FeNi2ZnN (P4/mmm) was studied in r2SCAN, where its formation energy per atom equals -0.2 eV per atom.